Computed values

compound	space group	case	method	remark	substitutional energy [eV]
Zr₂CoNiSb₂	Fdd2	Pt_Co, 1 of 4 replaced	AM05	doubtful: it includes the strain energy of another functional's geometry	0.17
RuPtNi₃Al₅	P4mm	Fe_Al (site 2 of 5), 1 of 20 replaced	DFT (PBEsol)	-	1.54
AlSb	F-43m	W substituting for Al, 1 in 27	DFT (PBEsol)	doubtful	4.23
MgCu2SiS4	Pmn21	Hf substituting for Cu, 1 in 8	MACE-MPA-0 (machine-learned potential)	-	0.87
Sr₂HgPBi	P1̄	Sn_Bi, 1 of 6 replaced	SOGGA	doubtful: it includes the strain energy of another functional's geometry	0.42
YAu₂Ga₂	I4/mmm	Li_Ga, 1 of 10 replaced	hybrid DFT (HSE06)	doubtful: it includes the strain energy of another functional's geometry	-0.14
rock-salt TaC	Fm-3m	Ir substituting for Ta, 1 in 16	hybrid DFT (HSE06)	doubtful: it includes the strain energy of another functional's geometry	4.56
Pb3Sn3S4Se2	P-1	Al substituting for Sn (next to 3 S and 3 Se), 1 in 9	DFT-LDA	doubtful: it includes the strain energy of another functional's geometry	0.64
Ti₅Ta₃C₄	Cm	N_C (next to 2 Ta and 4 Ti), 1 of 8 replaced	DFT (r2SCAN)	-	-1.46
Rb₂Po₃	Cc	Cs_Rb (site 2 of 2), 1 of 12 replaced	DFT (PBEsol)	-	-0.12
Co₂PtCu₅	Cmmm	Mn_Co (next to 2 Co and 10 Cu), 1 of 8 replaced	DFT (PBEsol)	-	-0.38
Ti₄VAl₂C₃	R3m	Si_C (site 2 of 3), 1 of 12 replaced	DFT (r2SCAN)	-	4.21
Ta₂GaC MAX phase	P6₃/mmc	Co_Ta, 1 of 16 replaced	PET-OMat-S (machine-learned potential)	-	1.78
BaCdOSe	P6₃mc	In_Cd, 1 of 8 replaced	hybrid DFT (HSE06)	doubtful: it includes the strain energy of another functional's geometry	0.93
TiAuAl	F4̄3m	Zr_Ti, 1 of 8 replaced	SCAN+rVV10	doubtful: it includes the strain energy of another functional's geometry	-0.25
HfGeSe	P4/nmm	Br substituting for Se, 1 in 16	r2SCAN+D3(BJ)	doubtful	1.02